At the r²SCAN level, Ca5Al4 in C2/m shows an absorption cross section per unit volume of a small sphere in water from 400 to 700 nm of 32 μm²/μm³ and an absorption cross section per unit volume of a small sphere in water from 700 to 1350 nm of 6.3 μm²/μm³.
According to r2SCAN+rVV10, hexagonal BaHfSe3 in P6_3/mmc has an absorption cross section per unit volume of a small sphere in water from 400 to 700 nm of 6.6 μm²/μm³ and an absorption cross section per unit volume of a small sphere in water from 700 to 1350 nm of 4.8 μm²/μm³.
According to r²SCAN, rhombohedral La6RhIr2N in R3 has an absorption cross section per unit volume of a small sphere in water from 400 to 700 nm of 14 μm²/μm³ and an absorption cross section per unit volume of a small sphere in water from 700 to 1350 nm of 6.7 μm²/μm³.
According to r²SCAN, MgIn in Pmma has an absorption cross section per unit volume of a small sphere in water from 400 to 700 nm of 5.8 μm²/μm³ and an absorption cross section per unit volume of a small sphere in water from 700 to 1350 nm of 1.3 μm²/μm³.
At the r²SCAN level, tetragonal CaPd4Au8 in I4/mmm shows an absorption cross section per unit volume of a small sphere in water from 400 to 700 nm of 20 μm²/μm³ and an absorption cross section per unit volume of a small sphere in water from 700 to 1350 nm of 6.1 μm²/μm³.
According to r²SCAN, orthorhombic Ni2PdAs in Cmcm has an absorption cross section per unit volume of a small sphere in water from 400 to 700 nm of 19 μm²/μm³ and an absorption cross section per unit volume of a small sphere in water from 700 to 1350 nm of 5.4 μm²/μm³.
At the r²SCAN level, Au7Zn2Al in P3m1 shows an absorption cross section per unit volume of a small sphere in water from 400 to 700 nm of 24 μm²/μm³ and an absorption cross section per unit volume of a small sphere in water from 700 to 1350 nm of 1.1 μm²/μm³.
At the r²SCAN level, ScWRu2 in P4/mmm shows an absorption cross section per unit volume of a small sphere in water from 400 to 700 nm of 8.6 μm²/μm³ and an absorption cross section per unit volume of a small sphere in water from 700 to 1350 nm of 3.6 μm²/μm³.
At the r²SCAN level, MgIr2Al2 in P4/mbm shows an absorption cross section per unit volume of a small sphere in water from 400 to 700 nm of 17 μm²/μm³ and an absorption cross section per unit volume of a small sphere in water from 700 to 1350 nm of 6.8 μm²/μm³.
At the r²SCAN level, cubic La8MgAl7O24 in Pm-3m shows an absorption cross section per unit volume of a small sphere in water from 400 to 700 nm of 0.33 μm²/μm³ and an absorption cross section per unit volume of a small sphere in water from 700 to 1350 nm of 1.1 μm²/μm³.
At the r²SCAN level, orthorhombic Y6RuIr5 in Immm shows an absorption cross section per unit volume of a small sphere in water from 400 to 700 nm of 25 μm²/μm³ and an absorption cross section per unit volume of a small sphere in water from 700 to 1350 nm of 4.4 μm²/μm³.
At the r²SCAN level, tetragonal MgZr4Pd5 in P4/mmm shows an absorption cross section per unit volume of a small sphere in water from 400 to 700 nm of 28 μm²/μm³ and an absorption cross section per unit volume of a small sphere in water from 700 to 1350 nm of 4.1 μm²/μm³.
At the r²SCAN level, tetragonal Ca2Pd4Ga3Ge in P-4m2 shows an absorption cross section per unit volume of a small sphere in water from 400 to 700 nm of 32 μm²/μm³ and an absorption cross section per unit volume of a small sphere in water from 700 to 1350 nm of 3.5 μm²/μm³.
According to r²SCAN, Nb2CuGa in P4/mmm has an absorption cross section per unit volume of a small sphere in water from 400 to 700 nm of 13 μm²/μm³ and an absorption cross section per unit volume of a small sphere in water from 700 to 1350 nm of 5.7 μm²/μm³.
According to r²SCAN, trigonal Ca3Au4In2Ga2 in P-3m1 has an absorption cross section per unit volume of a small sphere in water from 400 to 700 nm of 17 μm²/μm³ and an absorption cross section per unit volume of a small sphere in water from 700 to 1350 nm of 6.2 μm²/μm³.
At the r²SCAN level, tetragonal ZnGa2Al in P4/mmm shows an absorption cross section per unit volume of a small sphere in water from 400 to 700 nm of 2.2 μm²/μm³ and an absorption cross section per unit volume of a small sphere in water from 700 to 1350 nm of 0.84 μm²/μm³.
At the r²SCAN level, tetragonal Sc2Ni4AlSi3 in P-4m2 shows an absorption cross section per unit volume of a small sphere in water from 400 to 700 nm of 19 μm²/μm³ and an absorption cross section per unit volume of a small sphere in water from 700 to 1350 nm of 7.3 μm²/μm³.
According to r2SCAN+rVV10, SnSbTe4 in C2/m has an absorption cross section per unit volume of a small sphere in water from 400 to 700 nm of 14 μm²/μm³ and an absorption cross section per unit volume of a small sphere in water from 700 to 1350 nm of 3.4 μm²/μm³.
At the r²SCAN level, tetragonal Y2IrAu3Ga4 in P-4m2 shows an absorption cross section per unit volume of a small sphere in water from 400 to 700 nm of 18 μm²/μm³ and an absorption cross section per unit volume of a small sphere in water from 700 to 1350 nm of 5.9 μm²/μm³.
At the r²SCAN level, tetragonal La2CuGa7 in P4mm shows an absorption cross section per unit volume of a small sphere in water from 400 to 700 nm of 11 μm²/μm³ and an absorption cross section per unit volume of a small sphere in water from 700 to 1350 nm of 4.0 μm²/μm³.
According to r²SCAN, orthorhombic BaPdPt in Imma has an absorption cross section per unit volume of a small sphere in water from 400 to 700 nm of 16 μm²/μm³ and an absorption cross section per unit volume of a small sphere in water from 700 to 1350 nm of 3.4 μm²/μm³.
According to r²SCAN, tetragonal SrCa2GeO in P4/mmm has an absorption cross section per unit volume of a small sphere in water from 400 to 700 nm of 12 μm²/μm³ and an absorption cross section per unit volume of a small sphere in water from 700 to 1350 nm of 4.2 μm²/μm³.
At the r²SCAN level, rhombohedral Sc4Ir2CuZn in R-3m shows an absorption cross section per unit volume of a small sphere in water from 400 to 700 nm of 19 μm²/μm³ and an absorption cross section per unit volume of a small sphere in water from 700 to 1350 nm of 8.7 μm²/μm³.
At the r²SCAN level, trigonal Ca2Mg12Al7 in P-3 shows an absorption cross section per unit volume of a small sphere in water from 400 to 700 nm of 8.0 μm²/μm³ and an absorption cross section per unit volume of a small sphere in water from 700 to 1350 nm of 2.7 μm²/μm³.
At the r2SCAN+rVV10 level, tetragonal La2InSb4 in P-4m2 shows an absorption cross section per unit volume of a small sphere in water from 400 to 700 nm of 11 μm²/μm³ and an absorption cross section per unit volume of a small sphere in water from 700 to 1350 nm of 7.5 μm²/μm³.
According to r²SCAN, tetragonal Au2AgAl in I4/mmm has an absorption cross section per unit volume of a small sphere in water from 400 to 700 nm of 20 μm²/μm³ and an absorption cross section per unit volume of a small sphere in water from 700 to 1350 nm of 2.2 μm²/μm³.
At the r²SCAN level, orthorhombic Y3Al4 in Cmcm shows an absorption cross section per unit volume of a small sphere in water from 400 to 700 nm of 18 μm²/μm³ and an absorption cross section per unit volume of a small sphere in water from 700 to 1350 nm of 7.4 μm²/μm³.
According to r²SCAN, URu6P4 in P-6m2 has an absorption cross section per unit volume of a small sphere in water from 400 to 700 nm of 9.9 μm²/μm³ and an absorption cross section per unit volume of a small sphere in water from 700 to 1350 nm of 3.7 μm²/μm³.
At the r2SCAN+rVV10 level, monoclinic Tl5PaS6 in C2/m shows an absorption cross section per unit volume of a small sphere in water from 400 to 700 nm of 8.3 μm²/μm³ and an absorption cross section per unit volume of a small sphere in water from 700 to 1350 nm of 4.8 μm²/μm³.
At the r²SCAN level, hexagonal BaRh2Sn in P6_3/mmc shows an absorption cross section per unit volume of a small sphere in water from 400 to 700 nm of 19 μm²/μm³ and an absorption cross section per unit volume of a small sphere in water from 700 to 1350 nm of 5.6 μm²/μm³.
According to r²SCAN, hexagonal NbMoGaC in P6_3mc has an absorption cross section per unit volume of a small sphere in water from 400 to 700 nm of 12 μm²/μm³ and an absorption cross section per unit volume of a small sphere in water from 700 to 1350 nm of 4.8 μm²/μm³.
At the r²SCAN level, Zr9Pd11 in I4/m shows an absorption cross section per unit volume of a small sphere in water from 400 to 700 nm of 17 μm²/μm³ and an absorption cross section per unit volume of a small sphere in water from 700 to 1350 nm of 6.0 μm²/μm³.